Computed values

formula & case & theory & remark & net Bader charge of the reacting O at the TS [e] & net Bader charge of the reacting H at the TS [e] \\
\hline
(101)-oriented alpha-cristobalite SiO2 with a silanol number of 4.9 OH/nm2 (all single silanols) & reaction O-Si(SiCl3)(OH)2* + H2O → O-Si(OH)3* + SiHCl3 (co-reactant's ligand exchange; following O-H* + Si2Cl6 → O-Si(SiCl3)Cl2* + HCl and then O-Si(SiCl3)Cl2* + H2O → O-Si(SiCl3)Cl(OH)* + HCl and then O-Si(SiCl3)Cl(OH)* + H2O → O-Si(SiCl3)(OH)2* + HCl; the grafted Si is bonded to one O of the surface; SiCl3 = trichlorosilyl), periodic cell with a 1.63 nm² cross section & r2SCAN+rVV10 & charges from the smooth valence density & -1.49 & 0.74 \\